DFT results

Formula, Case, Method, A_iso(¹³C) [MHz], Axial component b of the carbon-13 hyperfine tensor (A∥ = a + 2b) [MHz], Voronoi atomic spin population ρ [electrons]
cubic diamond (carbon), "substitutional Mn, charge 0, spin 1/2, about D2d symmetry, nucleus: C with 4 C at 1.54 Å, 3.57 Å from the atom with the most spin, mean of 2 alike", PBEsol on HSE06 geometries, 0.17, 0.51, 0.000